DFT results

- ordered Mg0.125Zn0.875O (R3m): DFT-LDA direction-averaged hole mass m_h (harmonic mean) 0.452 m_0
- HfLi8O6 (R-3), pressure: 2.5 GPa: DFT (PBEsol) direction-averaged hole mass m_h (harmonic mean) 1.265 m_0
- SiO2 (P6222), +1.5% uniaxial strain along [1-100]: r2SCAN+D3(BJ) (remark: doubtful) direction-averaged hole mass m_h (harmonic mean) 2.448 m_0
- α-PbCsI3 (Pm-3m): r2SCAN meta-GGA direction-averaged hole mass m_h (harmonic mean) 0.155 m_0
- Ge3SSeTe (P3m1): AM05 direction-averaged hole mass m_h (harmonic mean) 0.138 m_0
- Tl2TeI6 (Fm-3m): r2SCAN meta-GGA (remark: doubtful) direction-averaged hole mass m_h (harmonic mean) 0.839 m_0
- GaScO3 (R3c): DFT (PBEsol) (remark: doubtful) direction-averaged hole mass m_h (harmonic mean) 1.984 m_0
- ScInN2 (P-3m1): DFT (PBEsol) direction-averaged hole mass m_h (harmonic mean) 0.407 m_0
- TiAl2PbO6 (P4/mmm), pressure: 5 GPa: DFT (PBE) (remark: doubtful) direction-averaged hole mass m_h (harmonic mean) 0.407 m_0
- SnCdSTe (R3m): DFT (PBEsol) direction-averaged hole mass m_h (harmonic mean) 0.444 m_0
- CuK2Sb (Cmcm), biaxial ε_∥ = +1%, (001) plane: DFT (PBEsol) direction-averaged hole mass m_h (harmonic mean) 1.321 m_0
- Li2GeMoO6 (R-3), pressure: 4 GPa: optB88-vdW direction-averaged hole mass m_h (harmonic mean) 1.920 m_0
- ordered GeS0.25Se0.5Te0.25 (Pm): PW91 direction-averaged hole mass m_h (harmonic mean) 0.531 m_0
- NbScPb2O6 (Amm2): DFT (PBEsol) direction-averaged hole mass m_h (harmonic mean) 0.573 m_0, shear modulus (VRH average) 48.77 GPa, isotropic Young's modulus in the Voigt–Reuss–Hill (VRH) scheme 127.2 GPa
- ScGe2TaO6 (P4/mmm): DFT (PBEsol) (remark: doubtful) direction-averaged hole mass m_h (harmonic mean) 1.732 m_0
- Al2Mg3O6 (R3m): DFT (PBEsol) (remark: doubtful) direction-averaged hole mass m_h (harmonic mean) 2.802 m_0
- ordered BiAl0.5Ga0.5O3 (R3): DFT (PBE) direction-averaged hole mass m_h (harmonic mean) 1.718 m_0
- Ruddlesden-Popper HfSr2O4 (I4/mmm): DFT (PBEsol) direction-averaged hole mass m_h (harmonic mean) 1.456 m_0
- ordered Mg0.5Zn0.5Cl2 (C2/m), biaxial ε_∥ = +1.2%, (100) plane: DFT-LDA (remark: doubtful) direction-averaged hole mass m_h (harmonic mean) 1.791 m_0
- AlB2N3 (Cmc21), +1.6% (010) biaxial strain, out-of-plane dimension fixed: r2SCAN meta-GGA direction-averaged hole mass m_h (harmonic mean) 0.971 m_0, total energy per atom referenced to zero strain 6.929 meV per atom, avg. in-plane stress (+ = tension) 9.884 GPa
- ordered ScGa0.5Al0.5O3 (Cm): DFT (PBE) (remark: doubtful) direction-averaged hole mass m_h (harmonic mean) 2.064 m_0
- BiNbLi2O6 (R-3), [0001] axis strained by +1.5%, remaining dimensions unchanged: DFT (PBEsol) direction-averaged hole mass m_h (harmonic mean) 2.005 m_0, total energy per atom referenced to zero strain 1.329 meV per atom, uniaxial stress (+ tensile, − compressive) 3.041 GPa
- Al3YLa2O9 (P-3m1): DFT (PBE) direction-averaged hole mass m_h (harmonic mean) 0.863 m_0, shear modulus (VRH average) 118.0 GPa, isotropic Young's modulus in the Voigt–Reuss–Hill (VRH) scheme 294.2 GPa, elastic stiffness coefficient c11 379.1 GPa, elastic stiffness coefficient c12 109.8 GPa
- ordered AlTe0.5Se0.5 (P63mc): r2SCAN+D3(BJ) direction-averaged hole mass m_h (harmonic mean) 0.435 m_0, shear modulus (VRH average) 16.62 GPa, isotropic Young's modulus in the Voigt–Reuss–Hill (VRH) scheme 41.50 GPa, elastic stiffness coefficient c11 87.01 GPa, elastic stiffness coefficient c12 22.83 GPa